DFT results

- 9R-BaMnO3 (space group R-3m): r2SCAN+U pressure coefficient of the band gap dE_g/dP 31.0 meV/GPa, computed derivative of the band gap with respect to ln V -3.64 eV, computed volume deformation potential of the minimum direct band gap -2.57 eV, fractional change in magnetic moment per fractional change in volume 0.42, bulk modulus (K) 117 GPa
- tetragonal AgInSiSe4 (space group I-4, No. 82): r2SCAN+rVV10 pressure coefficient of the band gap dE_g/dP 36.3 meV/GPa, computed derivative of the band gap with respect to ln V -1.39 eV, computed volume deformation potential of the minimum direct band gap -0.38 eV, bulk modulus (K) 38.3 GPa
- orthorhombic red lead (space group Pbam, No. 55): r²SCAN pressure coefficient of the band gap dE_g/dP -41.8 meV/GPa, computed derivative of the band gap with respect to ln V 1.62 eV, computed volume deformation potential of the minimum direct band gap -1.65 eV, bulk modulus (K) 38.7 GPa
- orthorhombic yttrium oxycarbonate (space group Ama2, No. 40): r²SCAN pressure coefficient of the band gap dE_g/dP 22.7 meV/GPa, computed derivative of the band gap with respect to ln V -3.10 eV, computed volume deformation potential of the minimum direct band gap -2.72 eV, bulk modulus (K) 137 GPa
- CsAtF2 (space group R-3m): r²SCAN pressure coefficient of the band gap dE_g/dP -60.8 meV/GPa, computed derivative of the band gap with respect to ln V 0.83 eV, computed volume deformation potential of the minimum direct band gap 0.72 eV, bulk modulus (K) 13.6 GPa
- monoclinic Pr6Ti2O6S7 (space group P2_1/m, No. 11): r²SCAN (remark: 4f levels left out) pressure coefficient of the band gap dE_g/dP -22.5 meV/GPa, computed derivative of the band gap with respect to ln V 2.27 eV, computed volume deformation potential of the minimum direct band gap 2.27 eV, bulk modulus (K) 101 GPa
- hexagonal ordered BaAgAs0.5P0.5 (space group P-6m2, No. 187): r2SCAN+rVV10 pressure coefficient of the band gap dE_g/dP 3.8 meV/GPa, computed derivative of the band gap with respect to ln V -0.20 eV, computed volume deformation potential of the minimum direct band gap -3.73 eV, bulk modulus (K) 54.4 GPa
- triclinic MnTaO4 (space group P-1, No. 2): r2SCAN+U pressure coefficient of the band gap dE_g/dP -27.6 meV/GPa, computed derivative of the band gap with respect to ln V 4.53 eV, computed volume deformation potential of the minimum direct band gap 4.57 eV, fractional change in magnetic moment per fractional change in volume 0.26, bulk modulus (K) 164 GPa
- triclinic C14H26N2O12Zn (space group P-1, No. 2): r2SCAN+rVV10 pressure coefficient of the band gap dE_g/dP -110 meV/GPa, computed derivative of the band gap with respect to ln V 1.86 eV, computed volume deformation potential of the minimum direct band gap 2.07 eV, bulk modulus (K) 16.9 GPa
- tetragonal Tl2HgSiSe4 (space group I-42m, No. 121): r2SCAN+rVV10 pressure coefficient of the band gap dE_g/dP -83.4 meV/GPa, computed derivative of the band gap with respect to ln V 2.70 eV, computed volume deformation potential of the minimum direct band gap 2.70 eV, bulk modulus (K) 32.4 GPa
- orthorhombic RhSbTe (space group Pca2_1, No. 29): r²SCAN pressure coefficient of the band gap dE_g/dP -1.4 meV/GPa, computed derivative of the band gap with respect to ln V 0.16 eV, computed volume deformation potential of the minimum direct band gap 0.39 eV, bulk modulus (K) 113 GPa
- monoclinic La4CoO8 (space group C2/c, No. 15): r2SCAN+U pressure coefficient of the band gap dE_g/dP -23.8 meV/GPa, computed derivative of the band gap with respect to ln V 2.69 eV, computed volume deformation potential of the minimum direct band gap 2.75 eV, fractional change in magnetic moment per fractional change in volume 0.77, bulk modulus (K) 113 GPa
- hexagonal LiTl3Mo2O8 (space group P6_3mc, No. 186): r²SCAN pressure coefficient of the band gap dE_g/dP -107 meV/GPa, computed derivative of the band gap with respect to ln V 3.74 eV, computed volume deformation potential of the minimum direct band gap 4.15 eV, bulk modulus (K) 34.9 GPa
- C8H8Br2 (space group P21/c): r2SCAN+rVV10 pressure coefficient of the band gap dE_g/dP -156 meV/GPa, computed derivative of the band gap with respect to ln V 1.91 eV, computed volume deformation potential of the minimum direct band gap 1.49 eV, bulk modulus (K) 12.2 GPa
- monoclinic BaSr2VF8 (space group P2/m, No. 10): r2SCAN+U pressure coefficient of the band gap dE_g/dP 4.9 meV/GPa, computed derivative of the band gap with respect to ln V -0.34 eV, computed volume deformation potential of the minimum direct band gap -0.40 eV, fractional change in magnetic moment per fractional change in volume 0.04, bulk modulus (K) 69.5 GPa
- Sr2YWO6 (space group C2/m): r2SCAN+U pressure coefficient of the band gap dE_g/dP -8.3 meV/GPa, computed derivative of the band gap with respect to ln V 1.23 eV, computed volume deformation potential of the minimum direct band gap 0.94 eV, fractional change in magnetic moment per fractional change in volume 0.23, bulk modulus (K) 148 GPa